Compound & Symmetry & Case & Method & Remark & Result \\
\hline
ditungsten carbide & No. 162 & Os$_{i}$ diffusion & RPBE on r2SCAN geometries & not checked against measurements & activation energy for migration within the (001) plane 0.49 eV; barrier to long-range 3D migration 1.52 eV; highest saddle-point energy along the Os diffusion path relative to bulk Os 6.50 eV \\
amorphous indium gallium zinc oxide with an atomic ratio of In:Ga:Zn = 1:4:1 & - & Zn atom (bonded to 4 O at 1.96 to 2.00 Å) (the lower in coupling of 2 such), no defects, quench #3 & LAK on r2SCAN geometries & such values missed their lab check; a learned potential made the glass & ⁶⁷Zn C_Q 18.2 MHz \\
vanadium aluminum carbide & No. 194 & vacancy-mediated gold diffusion, substitutional on the Al site, paired with V_Al & r2SCAN & not checked against measurements & vacancy–solute binding energy, positive for attraction 0.00 eV \\
clean monoclinic ZrO$_{2}$($\bar{1}$11) slab & - & O atom (bonded to H and O; donating an H bond to O) of intact adsorbed H2O2, areal coverage of 0.75 per square nanometer & r2SCAN on r2SCAN+rVV10 geometries & at best metastable, as a reacted form is lower; less sure, as electrons probably drifted into a level that the hole pulls down & QTAIM charge of O in the presence of the core hole, including the hole's charge -0.38 e; ΔN$_{Bader}$ of the adsorbate (core-hole state minus ground state, overestimates charge transfer) 0.36 \\
amorphous In-Ga oxide (In:Ga = 1:2) & - & O atom (bonded to 2 In and 1 Ga; 3.56 Å from the defect) at an O vacancy (charge 0; the missing O was bonded to 2 In and 1 Ga; nearest metals In at 1.8 Å, Ga at 1.8 Å, In at 2.5 Å, Ga at 3.6 Å and Ga at 3.6 Å) & r2SCAN & such values missed their lab check; a learned potential made the glass & C_Q(¹⁷O) 5.30 MHz; quadrupole asymmetry parameter η 0.15 \\
rutile GeO2 & P42/mnm & Hg on Ge's site, in its lowest form at each charge & HSE06 & not checked against measurements & V$_{rel}$ (q = -1, E$_{F}$ = VBM) 16.5 Å3; defect relaxation volume in charge state -1 at E$_{F}$ = E$_{CBM}$ 8.0 Å3 \\
iridium & No. 225 & dissolved Cd & r2SCAN & this method missed its lab check on differences between solutes & equilibrium activation energy for diffusion by the vacancy mechanism, relative to its most stable site 3.96 eV \\
wurtzite AlN & P63mc & Si on Al's site next to a vacancy of Al, charge -1, spin 1/2, about C1 symmetry, nucleus: Al with 4 N at 1.87 to 1.90 Å, 1.87 Å from the atom with the most spin, the lower in isotropic coupling's size of 2 such & PBEsol on HSE06 geometries & the isotropic part lacks core polarization & isotropic ²⁷Al HFCC -20.5 MHz; ²⁷Al anisotropic hyperfine constant b (A∥ = a + 2b) 1.05 MHz \\
trinickel silicide & No. 221 & lanthanum substitutional on nickel & optB86b-vdW on r2SCAN geometries & not checked against measurements & dissolution energy of La with elemental bulk La and Ni as reference states 3.68 eV \\
a 5-atom Zn cluster on bare ZrN(100) & - & unreacted with the surface & RPBE & the same calculation in r2SCAN+rVV10 missed its lab check; a larger cell may hold a lower, longer shape; the program warned about an electronic state & energy change on going from the flat-lying to the heaped or upright form 0.05 eV \\
scission of surface-bound CH$_{3}$NH$_{2}$ into surface-bound CH$_{3}$ and NH$_{2}$ on the Al/Ru termination of RuAl(110) & - & - & harmonic transition-state theory on rev-vdW-DF2 & this method missed its lab check on barriers & log10(k$_{1}$/s⁻¹), forward step, T = 200 °C -7.7; log10(k$_{1}$/s⁻¹), forward step, T = 300 °C -4.1; log10(k$_{1}$/s⁻¹), forward step, T = 400 °C -1.5; 300 °C reverse rate constant per site at unit coverages, log10(k/s⁻¹) -6.4; log10 γ at 300 °C, γ = reaction probability per gas-surface collision -10.5 \\
tetragonal rutile tin dioxide & - & gallium–gallium defect pair (Ga$_{Sn}$–Ga$_{Sn}$), charge -1, spin 1/2, about Cs symmetry, nucleus: O with 2 Ga at 2.17 Å and 1 Sn at 2.18 Å, with the most spin & r2SCAN on HSE06 geometries & in a test radical the isotropic part was over 25% off the all-electron value & ¹⁷O isotropic hyperfine coupling constant -99.0 MHz; ¹⁷O dipolar hyperfine coupling T (A∥ = a$_{iso}$ + 2T) -122 MHz \\
rutile TiO2 & P42/mnm & Pd on Ti's site, charge +2, spin 1, about Cs symmetry, nucleus: Ti with 6 O at 1.81 to 2.14 Å, 2.14 Å from the atom with the most spin & r2SCAN on HSE06 geometries & not checked against measurements; a lower, rearranged state exists & ⁴⁷Ti quadrupolar coupling constant 18.6 MHz \\
surface reaction Rh(acac)(ads) → Rh(CH$_{3}$C(O)CHC(CH$_{2}$)O)(ads) + H(ads) on Rh(100) & - & acac: acetylacetonate & optB88-vdW//rev-vdW-DF2 & this method puts whole depositions too far uphill & reaction energy with each species adsorbed separately -0.33 eV \\
a-Ga-Zn-O (cation ratio Ga:Zn = 1:5) & - & O atom (bonded to 1 Ga and 3 Zn; 2.74 Å from the defect) at an O vacancy holding two H (charge +2; as one H on metal and a hydroxyl; the missing O was bonded to 2 Ga and 1 Zn; nearest metals Ga at 1.7 Å, Zn at 2.0 Å, Ga at 2.9 Å, Zn at 3.0 Å and Ga at 3.3 Å) & r2SCAN & such values missed their lab check; a learned potential made the glass & C_Q(¹⁷O) 2.45 MHz; quadrupole asymmetry parameter η 0.11 \\
C-type yttria & - & nitrogen–vacancy defect pair (N$_{O}$–Vac$_{O}$), charge +2, spin 1/2, about C1 symmetry, nucleus: Y with 5 O at 2.22 to 2.34 Å and 1 N at 2.39 Å, 2.39 Å from the atom with the most spin & r2SCAN on HSE06 geometries & the isotropic part lacks core polarization & isotropic hyperfine constant a of yttrium-89 5.01 MHz; A$_{dip}$(⁸⁹Y) (A∥ = A$_{iso}$ + 2A_dip) -0.73 MHz \\
F-43m SiGe containing 3.7×10²⁰ cm⁻³ of Cd_Si defects (1.56% of Si sites) & - & chemically ordered alloy, ordered neutral dopants, lattice constants fixed at pristine r2SCAN values, dopant site symmetry -43m & r2SCAN & not checked against measurements & average Cd nearest-neighbor distance 2.540 angstrom; Cd displacement from the substitutional site 0.00 angstrom; mean undoped-host bond length at the substitution site 2.402 angstrom \\
Σ35 (513)[11-2] symmetric tilt grain boundary in fcc Cu & - & 40-site bicrystal, 4.4 Å wide at its narrowest, GBs every 12 Å, 450 eV basis cutoff, strained along the GB normal at 0 K with lateral lattice constants fixed, ε = 0 at the pristine bicrystal length, positive = tensile & PBEsol & - & normal component of stress at 18% extension 18.7 GPa; normal component of stress at 21% extension 19.7 GPa; normal component of stress at 22.5% extension 19.8 GPa \\
transition state in the aqueous cleavage of the Si-Si bond of SiH3-SiH3 (a cluster model of silicon) by HF & - & 1 further explicit water, etchant at 1 mol/L, direct path with no adduct; at this point: Si-F forms, Si-Si breaks and 2 H transfers & ωB97M-V/SMD//B3LYP-D4 & a structure keeps a stray imaginary mode & Si–Si(leaving group) Wiberg bond index 0.74; IAO charge on the central Si atom 0.76 e; intrinsic atomic orbital (IAO) charge of the departing silicon 0.08 e; Wiberg bond index (WBI) for the incipient Si–F bond 0.38 \\
pentatitanium trisilicide & No. 193 & He trapped at a vacancy of Si, He adjacent to 2 Ti & r2SCAN & - & q$_{Bader}$(He) -0.17 e; volume of the He atom's Bader basin 5.8 Å3 \\
hydroxyl-terminated wurtzite ZnO(0001) with bridging OH at a surface density of 5.6 nm⁻² & - & C atom (in C2H6InO; bonded to 3 H and C) of the adsorbed product of the step O-InEt2* + H2O → O-InEt(OH)* + C2H6 (earlier: InEt3 binds at O-H and loses Et as C2H6), areal coverage of 0.92 per square nanometer & PBEsol ΔSCF on r2SCAN+rVV10 geometries & its lab check passed, but had no case like this; the slab has an unscreened polarization field; the slab's own field lowers the top's lines by roughly 0.2 eV against the substrate's; the product may have lower forms & BE(C 1s) relative to E$_{vac}$ of the surface prior to adsorption (single-line experimental calibration) 288.74 eV \\
α-PdCl2(110) & - & reaction Pd(NMe3)* + NMe3(g) → Pd(NMe3)2* at a top Pd atom (originally bonded to 4 Cl), 1.55 nm² cell & r2SCAN+rVV10 & not checked against measurements; a state may be metastable & ΔE$_{rxn}$ for the ligand-uptake step -0.54 eV \\
decomposition of adsorbed SiBrCH₃ to adsorbed SiCH₃ and adsorbed Br on silicon-terminated HfSi(210) (indexed with b < c < a) & - & - & optB88-vdW//rev-vdW-DF2 & not checked against measurements & reaction energy with each species adsorbed separately 0.16 eV \\
reaction Pt(CH2CHCH2)2(g) → Pt(s) + 7/4 CH2CCH2(g) + 3/4 CH4(g) & - & - & ωB97M(2) with measured sublimation enthalpies & the same calculation in ωB97M-V missed its lab check & enthalpy of reaction at 298 K 0.70 eV \\
hydroxylated β-Ga$_{2}$O$_{3}$(010) at a terminal OH coverage of 5.8 nm⁻² and a bridging OH coverage of 5.8 nm⁻² & - & surface O atom (bonded to Ga, and to Ta of the adsorbate; accepting an H bond from O; 0.4 Å below the adsorbate-free surface's top heavy atom) beside the adsorbed product of the step O-H* + Ta(NMe2)5 → O-Ta(NMe2)4* + HNMe2, areal coverage of 0.73 per square nanometer & PBEsol ΔSCF on r2SCAN+rVV10 geometries & its lab check passed, but had no case like this; the product may have lower forms & BE(O 1s) relative to E$_{vac}$ of the surface prior to adsorption (single-line experimental calibration) 534.81 eV; O 1s core-level shift with respect to the substrate line -0.96 eV \\
molybdenite (molybdenum disulphide) & No. 194 & carbon–carbon defect pair (C$_{S}$–C$_{S}$), D$_{3h}$-symmetric center with q = 0, 2H host with measured lattice constants & HSE06 & - & d(C–C) at the defect 1.702 angstrom \\
amorphous gallium zinc oxide (Ga:Zn = 5:1 in atomic ratio) with interstitial oxygen & - & - & HISS & a learned potential made the glass; not checked against measurements, and a related check on crystals missed & standard deviation of the (0/-2) charge transition level over sites 0.21 eV; RMS deviation of E(0/-2) − E$_{V}$ from its site average 0.22 eV \\
Si(100)-(2×1), with one F on each dimer atom & - & one impact of a neutral 5 eV Cl atom, incident along the normal, aimed at a point 0.1 Å from the highest Si atom, on a line that passes 0.59 Å from F 1.5 Å above the top and 0.10 Å from Si at the top, slab at 0 K, at the moment of the greatest force on the projectile & PBEsol on r2SCAN geometries & not checked against measurements; one trajectory, not a mean & potential energy change ΔE$_{pot}$ from the resting slab and far-off projectile 1.46 eV \\
amorphous HfO2 with 6.7 F per nm² & - & surface Hf atom (bonded to 5 O and F, and to O of the adsorbate; 3.3 Å below the adsorbate-free surface's top heavy atom) beside reacted HCOOH (split into CHO2 (on Hf) and H (on O)), coverage 0.84 per nm² & PBEsol ΔSCF on r2SCAN+rVV10 geometries & its lab check passed, but had no case like this; one small patch, and a learned potential made the glass; the surface is metastable, as it has a lower form; its calibration, in a metal, may not carry over; other products may be lower; less sure for a transition metal in a compound & BE(Hf 4f7/2) relative to E$_{vac}$ of the surface prior to adsorption (single-line experimental calibration) 22.15 eV \\
substitutional Si on the C site near the SiO$_{2}$/4H-SiC(11$\bar{2}$0) interface & - & distance to interface 1: 3.8 Å, within 4H-SiC, site coordination: 4 Si & TASK & one site in one model; the same calculation in HSE06 missed its lab check & +1/0 CTL referenced to the 4H-SiC VBM 0.06 eV \\
Al$_{5}$Mo & No. 167 & carbon–vacancy defect pair (C$_{i}$–Vac$_{Al}$), vacancy on the 18e Al site, in a hole beside the vacant site & r2SCAN & - & point-defect relaxation volume from a 192-site supercell calculation 3.5 Å3; minimum interatomic distance between the defect atom and Al 1.96 angstrom; separation between the C defect and the vacancy center 2.03 angstrom \\
cubic gallium arsenide & - & beryllium–tin defect pair (Be$_{Ga}$–Sn$_{Ga}$), charge 0, Cs symmetry, local vibrational mode: the 2nd highest of 3 & PBEsol at r2SCAN's lattice & - & harmonic frequency calculated in the 64-atom host supercell with one k-point 495 cm-1 \\